Computed values

a-InGaZnO4 cooled at a rate of 270 × 10¹² K/s, Zn atom (with a share of the trapped electrons; neighbours O at 1.89, 1.94 and 2.07 Å; nearest metal In at 2.50 Å; 3.5 Å from the defect) at interstitial H (charge -1; as a hydroxyl; nearest metals Ga at 2.5 Å, Zn at 2.6 Å, Ga at 2.6 Å, In at 2.8 Å and Ga at 3.0 Å) | r2SCAN meta-GGA (remark: a learned potential made the glass; metals trap two of the electrons, and in HSE06 such forms are almost never as stable as charge +1; includes a lasting rearrangement of the glass) | ns(defect) − ns(no defect) within the same atom's sphere: 0.07
delta-Ni2Al3 in P-3m1, r²SCAN geometry | DFT (PBEsol) | ⟨vF⟩: 7.91 ×10⁵ m/s
O2 Si1, struck O lattice atom, α-quartz type, PKA coordinated by 2 Si, 180-atom supercell, 0 K, recoil direction [-0.37 -0.63 1 -0.83], 23° from the direction to a bonded neighbor, impact parameter 0.6 Å with the Si atom 1.5 Å ahead, PKA energy 35.7 eV, single trajectory | PBEsol on r²SCAN geometries (remark: not checked against measurements) | stored energy E_stored of the displacement damage after structural relaxation: 4.96 eV
CH3CNCH3 adsorbed on Si-terminated IrSi(011) (axes b < a < c) | r²SCAN+rVV10//rev-vdW-DF2 (remark: the same calculation in rev-vdW-DF2 missed its lab check) | ΔE_form with CH4, NH3 and H2 gases as the energy reference: 1.94 eV